Simulation summary

bare Cu(111) versus amorphous SiO2 with 4.1 Si-CH3 per nm², initial uptake of methoxo(methyl)bis(methylcyclopentadienyl)hafnium with no inhibitor, precursor partial pressure 10 Pa
functional: transition-state theory on r²SCAN+rVV10 (no better than guessing on published processes)
remark: this method missed its lab check on sticking probabilities; first steps on ideal surfaces, not a film's selectivity; one patch of a glass that a learned potential made; the limits are for a further step that takes 1 s or no time; the slab may have a lower form; this approach missed its lab check on selectivity; uptake on Cu(111) may be too high; uptake on methylated SiO2 may be too low
lower limit of log10 of the uptake rate on Cu(111) over that on methylated SiO2 (150 °C): 19.5
lower limit of log10 of the uptake rate on Cu(111) over that on methylated SiO2 (250 °C): 15.6
lower limit of log10 of the uptake rate on Cu(111) over that on methylated SiO2 (350 °C): 13.2
upper limit of log10 of the uptake rate on Cu(111) over that on methylated SiO2 (150 °C): 24.7
upper limit of log10 of the uptake rate on Cu(111) over that on methylated SiO2 (250 °C): 20.6
upper limit of log10 of the uptake rate on Cu(111) over that on methylated SiO2 (350 °C): 17.5